Simulation summary

gas-phase dissociative electron attachment e⁻ + Ru(chd)(CO)3 → Ru(CO)3⁻ + chd, chd: 1,3-cyclohexadiene | r2SCAN-D4//ωB97X-D3(BJ) (remark: not checked against measurements) | thermochemical threshold energy at 0 K: 0.78 eV
tetragonal-phase HfO₂ with space group P42/nmc, εxx = εyy = 0% referred to the polar phase's (111) plane, this phase's own lowest-energy orientation | DFT (LDA) (remark: not checked against measurements) | mean optical permittivity: 5.22
SiOCH model surface of methylated a-SiO₂ (2.8 Si-CH₃/nm², 1.4 OH/nm²), (1,3-cyclohexadiene)(p-cymene)ruthenium adsorbed on a full inhibitor layer of acetic acid (bound by AcOH + OH* → C2H3O2* + H2O; 0.7 per nm²), slab cell with a surface area of 1.45 nm² | r2SCAN+rVV10 (remark: not checked against measurements; one patch of a glass that a learned potential made; the slab may have a lower form) | molecular adsorption energy (negative if bound): -0.76 eV
amorphous multicomponent oxide with In, Ga and Zn cations in a mole ratio of 1:1:4, In atom (neighbours O at 2.11, 2.18, 2.18, 2.23, 2.25 and 2.35 Å; nearest metal Zn at 3.03 Å; 4.49 Å from the defect) at an O vacancy (charge +1; the missing O was bonded to 4 Zn; nearest metals Zn at 1.8 Å, Zn at 1.9 Å, Zn at 2.0 Å, Zn at 2.3 Å and Ga at 3.5 Å) | DFT-r2SCAN (remark: a learned potential made the glass; this form is never the stable one in HSE06) | net s spin on the atom (in its PAW sphere): 0.001 electrons | net p spin on the atom (in its PAW sphere): 0.000 electrons | net d spin on the atom (in its PAW sphere): 0.000 electrons
bare NiSi(010), in the setting Pnma, whose b is the shortest axis, C atom (bonded to 3 H and C; 3.6 Å above the adsorbate-free surface's top heavy atom) of intact adsorbed AlEt3, coverage 0.89 per nm² | r2SCAN on r2SCAN+rVV10 geometries (remark: the thin slab distorts; the surface is metastable, as it has a lower form; at best metastable, as a reacted form is lower) | Bader charge of C (ground state): 0.11 e | Bader charge of C (with the core hole, counting its charge): -1.06 e | adsorbate's gain of Bader electrons with the core hole (which overstates the charge transfer): 0.35
a-In-Ga-O (cation ratio In:Ga = 1:5), Ga atom (neighbours O at 1.84, 1.86 and 1.90 Å; nearest metal Ga at 2.91 Å; 1.82 Å from the defect) with the most spin in its sphere at an O vacancy (charge +1; the missing O was bonded to 3 Ga; nearest metals Ga at 1.8 Å, Ga at 1.8 Å, Ga at 2.0 Å, Ga at 3.3 Å and Ga at 3.5 Å) | HSE06 on r2SCAN geometries (remark: not checked against measurements; a learned potential made the glass; this method's Ga and In couplings were 30 to 70% too small in two measured radicals; the isotropic part lacks core polarization; this form is never the stable one in HSE06) | isotropic ⁶⁹Ga hyperfine coupling: 2217 MHz | principal ⁶⁹Ga hyperfine value (smallest in size): 2142 MHz | principal ⁶⁹Ga hyperfine value (middle in size): 2146 MHz | principal ⁶⁹Ga hyperfine value (largest in size): 2364 MHz
beta-silicon nitride, pair made of N-site C and the N vacancy, charge -1, spin 1/2, on the N site with 3 Si at a mean 1.73 Å and the N site with 3 Si at a mean 1.74 Å, about Cs symmetry, nucleus: Si with 3 N at 1.75 to 1.77 Å, with the most spin | DFT-HSE06 (remark: the isotropic part lacks core polarization) | isotropic ²⁹Si hyperfine coupling a: -865 MHz | axial ²⁹Si hyperfine coupling b (A∥ = a + 2b): -47.1 MHz
Mo(110) surface with an adatom, reaction Mo* + Hacac(g) → Mo(acac)* + 0.5 H2(g) at the added Mo atom (originally bonded to 4 Mo), A = 1.75 nm² per surface cell | r2SCAN+rVV10 (remark: not checked against measurements; a state may be metastable) | reaction energy of the ligand's uptake: -2.94 eV
clean TiN(100) vs. a-Al₂O₃ with 7.2 OH/nm², initial uptake of bis(ethylbenzene)molybdenum after the inhibitor pyridine (100 Pa; a full layer wherever it stays), 10 Pa precursor partial pressure | transition-state theory on optB88-vdW//r2SCAN+rVV10 (no better than guessing on published processes) (remark: r2SCAN+rVV10 missed its lab check on sticking probabilities; first steps on ideal surfaces, not a film's selectivity; one patch of a glass that a learned potential made; the limits are for a further step that takes 1 s or no time; the slab has a lower form; this approach missed its lab check on selectivity; uptake on Al2O3 may be too low; uptake on TiN(100) is rough) | lower limit of log10 of the uptake rate on TiN(100) over that on Al2O3 (150 °C): -26.2 | lower limit of log10 of the uptake rate on TiN(100) over that on Al2O3 (250 °C): -15.7 | lower limit of log10 of the uptake rate on TiN(100) over that on Al2O3 (350 °C): -13.1 | upper limit of log10 of the uptake rate on TiN(100) over that on Al2O3 (150 °C): -19.1 | upper limit of log10 of the uptake rate on TiN(100) over that on Al2O3 (250 °C): -12.9 | upper limit of log10 of the uptake rate on TiN(100) over that on Al2O3 (350 °C): -8.5
gas-phase reaction LaCl2(NiPr2) → LaCl2 + NiPr2 | a collision-limit estimate on ωB97M-V//PBE0-D3(BJ) (remark: not checked against measurements) | log10 of an upper bound on the high-pressure rate constant in s⁻¹ (200 °C): -22.5 | log10 of an upper bound on the high-pressure rate constant in s⁻¹ (300 °C): -15.2 | log10 of an upper bound on the high-pressure rate constant in s⁻¹ (400 °C): -10.0
wurtzite GaN doped with 16.7% B on the cation sites, (0001) film, εxx = εyy = -2%, single SQS cell (Ga₄₀B₈N₄₈) | HSE06 on r2SCAN+rVV10 geometries (remark: this method missed its lab check) | computed band gap (counting any defect levels): 3.74 eV
InGaZnO₄ in a low-density amorphous state at 5.24 g/cm³, Ga atom (neighbours O at 1.84, 1.87 and 1.96 Å; nearest metal Ga at 3.03 Å; 1.75 Å from the defect) with the most spin in its sphere at an O vacancy (charge +1; the missing O was bonded to 2 Ga and 1 Zn; nearest metals Ga at 1.8 Å, Zn at 2.1 Å, Ga at 2.7 Å, Zn at 3.1 Å and Zn at 3.6 Å) | HSE06 on r2SCAN geometries (remark: a learned potential made the glass; this form is never the stable one in HSE06) | net s spin on the atom (in its PAW sphere): 0.145 electrons | net p spin on the atom (in its PAW sphere): 0.124 electrons | net d spin on the atom (in its PAW sphere): 0.005 electrons
CH₃C(CH₂)(CH₃)NH₂(ads) on β-Mo₂N(001) (Mo/N-term.) | RPBE//rev-vdW-DF2 (remark: the same calculation in rev-vdW-DF2 missed its lab check) | formation energy (against CH4(g), NH3(g) and H2(g)): 3.25 eV
breakdown of CCHCHCHC already adsorbed on Al/Sc-terminated Al₃Sc(111) into CHCHCHC* and adsorbed C | harmonic transition-state theory on optB88-vdW//rev-vdW-DF2 (remark: the same calculation in rev-vdW-DF2 missed its lab check on barriers; an adsorbed atom has sunk below the surface) | log10 of the backward rate constant in s⁻¹ (300 °C, per site at unit coverages): -1.3
pristine tungsten (110) substrate, C atom (bonded to H and 2 C, and to W of the surface; one of 3 alike) of intact adsorbed aniline, surface coverage 0.88 nm⁻² | r2SCAN+rVV10 | bond length C-H: 1.09 Å | bond length C-C: 1.46 Å | bond length C-W (to the surface): 2.19 Å | height above the adsorbate-free surface's top heavy atom: 2.3 Å
Al(CH₃)₂ClF* dissociation into Al(CH₃)ClF* and CH₃* on the Al₃Ta(110) surface | non-spin-polarized r2SCAN+rVV10//rev-vdW-DF2 (remark: the same calculation in rev-vdW-DF2 missed its lab check; these minima needn't be the lowest) | forward barrier from the local minimum just before the transition state: 0.507 eV | reverse barrier from the local minimum just after the transition state: 1.079 eV
pseudomorphic Zn/Rh(110), 3 ML | r2SCAN+rVV10 (remark: the slab's magnetism may be an artefact) | work function: 4.08 eV | shortest distance from the first layer to substrate Rh: 2.57 Å | Bader charge per atom of the first layer: 0.30 e | magnitude of the top layer's Hirshfeld spin moment per atom: 0.00 μB
gaseous TiCl(OH)2, name: chlorodihydroxotitanium | CCSD(T)//ωB97X-D3(BJ) (remark: not checked against measurements; spin-contaminated) | vertical electron affinity: 0.38 eV
amorphous Al₂O₃ with 7.2×10¹⁴ OH/cm², reaction CH3S* + H2 → MeSH + H* at a full inhibitor layer of methanethiol (bound by MeSH + OH* → CH3S* + H2O; 4.5 per nm²), 1.11 nm² surface unit cell, gas-phase pressure of 10 Pa | transition-state theory on rev-vdW-DF2//r2SCAN+rVV10 (remark: r2SCAN+rVV10 missed its lab check on layers' densities and losses; one patch of a glass that a learned potential made; the slab has a lower form) | log10 of the net rate per site in s⁻¹, ignoring competing reactions (150 °C): -15.0 | log10 of the net rate per site in s⁻¹, ignoring competing reactions (250 °C): -11.6 | log10 of the net rate per site in s⁻¹, ignoring competing reactions (350 °C): -9.4 | log10 of the net rate per site in s⁻¹, ignoring competing reactions (450 °C): -7.7
the aqueous cleavage of the Si-N bond of Si(NH2)3-NHSiH3 (a cluster model of silicon nitride) by two HF, 3 further explicit waters, etchant at 1 mol/L, its parts already together, associative path | PBE0-D3(BJ)/SMD//B3LYP-D4 (remark: this method missed its lab check) | Gibbs energy of the reactant complex relative to the separated reactants (25 °C): -16.4 kJ/mol | Gibbs energy of the first transition state relative to the separated reactants (Si-F forms, 25 °C): 9.8 kJ/mol | Gibbs energy of the first intermediate relative to the separated reactants (adduct, 25 °C): -51.3 kJ/mol | Gibbs energy of the second transition state relative to the separated reactants (2 H transfers, 25 °C): -46.8 kJ/mol | Gibbs energy of the second intermediate relative to the separated reactants (adduct, 25 °C): -77.6 kJ/mol | Gibbs energy of the third transition state relative to the separated reactants (Si-F forms, 25 °C): -46.5 kJ/mol
zinc oxide (ZnO), pair made of Zn-site In and the Zn vacancy, charge 0, spin 1/2, about C1 symmetry, nucleus: Zn with 4 O at 1.94 to 2.00 Å, 2.0 Å from the atom with the most spin | r2SCAN on HSE06 geometries | quadrupole coupling eQVzz/h of ⁶⁷Zn: 13.1 MHz | net spin on the atom (in its Voronoi cell): 0.011 electrons
amorphous In-Ga-Zn oxide (In:Ga:Zn = 2:2:1), In atom (bonded to 6 O at 2.12 to 2.45 Å), defect-free, quenched sample 3 | LAK on r2SCAN geometries (remark: such values missed their lab check, which had only other elements; a learned potential made the glass) | quadrupole coupling C_Q of ¹¹⁵In: 221 MHz
otherwise H-covered Ge(110), band of the antisymmetric P-H stretch of PH2 bonded to Ge (one mode per cell) at the reacting site after the step PH3(g) → PH2* + H* (at two bonded surface atoms (bare Ge and bare Ge)), 1.4 nm² cell | r2SCAN+rVV10 (remark: the product may have lower forms) | harmonic wavenumber: 2390 cm-1 | anharmonic wavenumber (Morse estimate): 2299 cm-1 | harmonic wavenumber with D in place of H: 1717 cm-1
B2H6 adsorbed on bare NiAl(110), coverage 1.08 per nm², intact | RPBE (remark: the same calculation in r2SCAN+rVV10 missed its lab check; partly dissociated, with a bond stretched by over 18%; at best metastable, as a reacted form is lower in r2SCAN+rVV10) | adsorption energy (negative if bound): 0.46 eV